CZr (space group Fm-3m, No. 225), solute Ru atoms, chemical potentials bounded by the elemental phases or spontaneous vacancy formation, competing compounds not considered by PBEsol on r2SCAN geometries (remark: not checked against measurements) → Zr-rich equilibrium activation enthalpy of interstitial diffusion, with its most stable site as the zero of energy 5.11 eV, C-rich equilibrium activation enthalpy of interstitial diffusion, with its most stable site as the zero of energy 6.08 eV
TiSi2 (space group Fddd), dissolved In, rich limits set by the pure elements or spontaneous vacancies, ignoring other compounds by r2SCAN (remark: not checked against measurements) → Ti-rich equilibrium activation enthalpy of interstitial diffusion, with its most stable site as the zero of energy 4.45 eV, Si-rich equilibrium activation enthalpy of interstitial diffusion, with its most stable site as the zero of energy 3.66 eV
Ti (space group P63/mmc, No. 194), solute Mn atoms by optB86b-vdW on r2SCAN geometries (remark: the same calculation in r2SCAN missed its lab check) → activation energy for interstitial diffusion at equilibrium, referenced to the most stable site 0.96 eV
NTi (space group Fm-3m, No. 225), solute Zn atoms, chemical potentials bounded by the elemental phases or spontaneous vacancy formation, competing compounds not considered by r2SCAN (remark: not checked against measurements) → Ti-rich equilibrium activation enthalpy of interstitial diffusion, with its most stable site as the zero of energy 7.53 eV, N-rich equilibrium activation enthalpy of interstitial diffusion, with its most stable site as the zero of energy 9.74 eV
Si2Ta (space group P6222, No. 180), solute Mn atoms, chemical potentials bounded by the elemental phases or spontaneous vacancy formation, competing compounds not considered by optB86b-vdW on r2SCAN geometries (remark: not checked against measurements) → Ta-rich equilibrium activation enthalpy of interstitial diffusion, with its most stable site as the zero of energy 3.67 eV, Si-rich equilibrium activation enthalpy of interstitial diffusion, with its most stable site as the zero of energy 4.19 eV
Ti5Si3 (space group P63/mcm), dissolved W, rich limits set by the pure elements or spontaneous vacancies, ignoring other compounds by RPBE on r2SCAN geometries (remark: not checked against measurements) → Ti-rich equilibrium activation enthalpy of interstitial diffusion, with its most stable site as the zero of energy 3.34 eV, Si-rich equilibrium activation enthalpy of interstitial diffusion, with its most stable site as the zero of energy 4.54 eV
CoSi2 (space group Fm-3m, No. 225), solute Pt atoms, chemical potentials bounded by the elemental phases or spontaneous vacancy formation, competing compounds not considered by optB86b-vdW on r2SCAN geometries (remark: not checked against measurements) → Co-rich equilibrium activation enthalpy of interstitial diffusion, with its most stable site as the zero of energy 2.84 eV, Si-rich equilibrium activation enthalpy of interstitial diffusion, with its most stable site as the zero of energy 3.68 eV
NiSi (space group Pnma, No. 62), solute Ge atoms, chemical potentials bounded by the elemental phases or spontaneous vacancy formation, competing compounds not considered by optB86b-vdW on r2SCAN geometries (remark: not checked against measurements) → Ni-rich equilibrium activation enthalpy of interstitial diffusion, with its most stable site as the zero of energy 5.40 eV, Si-rich equilibrium activation enthalpy of interstitial diffusion, with its most stable site as the zero of energy 4.42 eV
B2Ti (space group P6/mmm, No. 191), solute Ru atoms, chemical potentials bounded by the elemental phases or spontaneous vacancy formation, competing compounds not considered by optB86b-vdW on r2SCAN geometries (remark: not checked against measurements; may not be converged with the cell's size; this route is in doubt) → Ti-rich equilibrium activation enthalpy of interstitial diffusion, with its most stable site as the zero of energy 7.03 eV, B-rich equilibrium activation enthalpy of interstitial diffusion, with its most stable site as the zero of energy 10.32 eV
TaC (space group Fm-3m), dissolved Li, rich limits set by the pure elements or spontaneous vacancies, ignoring other compounds by RPBE on r2SCAN geometries (remark: not checked against measurements) → Ta-rich equilibrium activation enthalpy of interstitial diffusion, with its most stable site as the zero of energy 5.79 eV, C-rich equilibrium activation enthalpy of interstitial diffusion, with its most stable site as the zero of energy 6.20 eV
Zr (space group P63/mmc, No. 194), solute Ru atoms by optB86b-vdW on r2SCAN geometries (remark: the same calculation in r2SCAN missed its lab check) → activation energy for interstitial diffusion at equilibrium, referenced to the most stable site 0.95 eV